We ran PBEsol on a neutral missing Li atom in ZnLi2GeO4 [Pmn2_1, orthorhombic] (32-atom simulation cell) and found that its net spin moment of the cell is 1 μB and its largest spin moment on one atom is 0.171 μB. When VNb2Hf2C5 [R-3m, rhombohedral] is calculated with WC, the density of states within about 0.4 eV of the Fermi level is 0.331 states/eV per atom.